Stillinger-Weber (force field) predicts that Hg$_5$CdTe$_6$ in Pm, monoclinic (remark: without LO-TO splitting) has a maximum zone-center phonon frequency (no LO-TO splitting) of 192 1/cm.
HSEsol predicts that YKS$_2$ in R$\bar{3}$m, rhombohedral (at 3 GPa) has a theoretical minimum direct band gap of 3.910 eV.